Computed values

Calculations on an N atom (bonded to 2 C and Si) of intact adsorbed SiH3(NiPr2) on Ru(0001), with a quarter layer of O in hcp hollows (2×2) (coverage 0.99 per nm²) with r2SCAN on r2SCAN+rVV10 geometries (remark: at best metastable, as a reacted form is lower) yield a ground-state q_Bader(N) of -1.54 e.